AlNiPdTi [No. 216] | r2SCAN+rVV10 | electronic density of states near the Fermi level (within about 0.2 eV): 0.805 states/eV per atom | average vF: 3.305 10⁵ m/s
PdNi2Sn4 [R-3m], at 4 GPa | HSE12 | electronic density of states near the Fermi level (within about 0.2 eV): 0.241 states/eV per atom
Ti2NbB2 [P4/mbm] | HSE06 | electronic density of states near the Fermi level (within about 0.2 eV): 0.581 states/eV per atom
AlWV [No. 63] | r2SCAN | electronic density of states near the Fermi level (within about 0.2 eV): 0.413 states/eV per atom | direction-averaged ωp: 4.296 eV | orientation-averaged ρλ product: 14.91 10⁻¹⁶ Ω m²